Simulation summary

With RPBE//r2SCAN+rVV10, we obtain for the reaction Hf* + F* + Hhfac(g) → Hf(hfac)* + HF(g) at a top Hf atom (originally bonded to 6 F; already out on the surface, 6.3 Å from its lattice site) on F-covered monoclinic HfO₂(1̄11), 18.3 F atoms/nm² (on a reconstructed surface, cell area 1.31 nm²) (remark: not checked against measurements; the surface has many rebuilt forms, and lower ones may exist; the surface is metastable, as it has a lower form) a reaction energy of the ligand's uptake of 1.41 eV.

With PBEsol on HSE06 geometries, we obtain for a missing Ga atom adjacent to In substituting for Ga in wurtzite GaN (charge 0, spin 3/2, about Cs symmetry, nucleus: Ga with 4 N at 1.92 to 1.94 Å, 1.94 Å from the atom with the most spin, mean of 2 alike) (remark: the isotropic part lacks core polarization) an A_iso(⁶⁹Ga) of -27.7 MHz and a ⁶⁹Ga anisotropic hyperfine parameter b (A∥ = a + 2b) of -0.62 MHz.

Calculations on the etch step (*N)2(*NH)Si(NH2) + HBr(g) → (*N)2(*NH)SiBr + NH3(g) (HBr replacing NH2) on β-Si3N4(0001) with 6.0 NH2 and 6.0 NH per nm² (1.50 nm² cell) with transition-state theory on ωB97M-V//r2SCAN+rVV10 with a CCSD(T) cluster correction (remark: r2SCAN+rVV10 missed its lab check on barriers; a higher saddle may lie on the way; the saddle covers only a later part of the step) yield a common logarithm of the elementary-step rate constant in s⁻¹ at 25 °C, referenced to the adsorbed state of -20.2, a common logarithm of the elementary-step rate constant in s⁻¹ at 250 °C, referenced to the adsorbed state of -5.9 and a common logarithm of the elementary-step rate constant in s⁻¹ at 600 °C, referenced to the adsorbed state of 1.8.

Calculations on a Si atom (bonded to 2 H and 2 N) of intact adsorbed SiH2(NHtBu)2 on dried amorphous SiO2, with strained, exposed Si and 1.4 free OH per nm² (coverage 0.69 per nm²) with r2SCAN+rVV10 (remark: one small patch, and a learned potential made the glass; the surface is metastable, as it has a lower form) yield a d_Si-H of 1.47 Å, a minimum Si–N bond length of 1.72 Å, a max. Si-N bond distance of 1.86 Å and a vertical distance above the highest heavy atom of the adsorbate-free surface of 0.7 Å.